Simulation summary

Zn2Ga4Se5S3 [P21] by r²SCAN+rVV10 -> net moment 0.00 μB per atom